Calculated properties

Co3Ni2 in No. 123, biaxially strained by +0.75% in the (110) plane by DFT (PBEsol) → ε_⊥ (normal to the (110) plane) -0.895 %